DFT results

Cu (fcc) sigma-9 (221)[1-10] symmetric tilt boundary containing Co, areal solute density 1/0.77 nm⁻² | r2SCAN meta-GGA (remark: this method missed its lab check) | E_seg at the most favorable segregation site, relative to a substitutional site in bulk Cu (negative if bound): 0.00 eV